Q: What does HISS give for a Si vacancy near the interface between SiO2 and relaxed Si0.25Ge0.75(001) (1.0 Å into the Si0.25Ge0.75 from interface 1, at a site bonded to 1 Ge + 1 O + 2 Si) (remark: one site in one model; a nearby site is lower; a lower state of another sort isn't counted; includes a wider rearrangement of the stack; its rebonding leaves an atom further out short of a bond; the same calculation in HSE06 missed its lab check)?
A: The transition level above valence band of Si0.25Ge0.75 (0/-1) is 0.21 eV.